Simulation summary

Ge3Y in Cmcm (-1% strain applied along the [010] axis) was studied in r²SCAN (remark: without LO-TO splitting), where its ω_max(Γ) equals 262 1/cm.
Within PET-MAD-S 1.6 (machine-learned potential), Ba4OTe3 in Pm-3m is found to have a mean atomic volume of 39.5 Å^3/atom.
Within HSE, Ag2HgSiO4 in Pmn21 is found to have a theoretical energy band gap of 1.34 eV.
Within r²SCAN, InNi2Ta in Fm-3m is found to have a theoretical density of 11.94 g/cc, an avg. NN distance rNN of 2.652 Å, a cell length a of 6.125 Å and an average Ta-site bond length (8 nearest neighbors) of 2.652 Å.